First-principles data

CsRbSe(100) surface (space group P4/nmm, no. 129), film thickness 5.7 Å; HSE06@PBE; calculated electronic band gap: 2.32 eV
half-Heusler LiCdAs (space group F-43m); r²SCAN; calculated electronic band gap: 0.31 eV